DFT results

Within optPBE-vdW, MnAl2 in P4/mmm, No. 123 is found to have a longitudinal acoustic velocity (polycrystalline average) of 7.183 km/s, a transverse wave speed c_T in a polycrystalline solid of 4.357 km/s and a Debye characteristic temperature from elastic data of 567.4 K.